DFT results

Task: estimate the PBEsol result for Fe₅CoNi₄ (P2/m, no. 10) (+1% (001) biaxial strain, out-of-plane dimension fixed).
Answer: mean nearest-neighbour (NN) spacing 2.474 Å, shortest Ni–neighbor distance in the first coordination shell 2.472 Å and longest Ni–neighbour distance in the first coordination sphere 2.512 Å

Task: estimate the PBE result for TaRh3 (Pm-3m) (on the lattice of TaCo3).
Answer: mean nearest-neighbour (NN) spacing 2.568 Å and average nearest-neighbor distance at the 12-coordinate Rh site 2.568 Å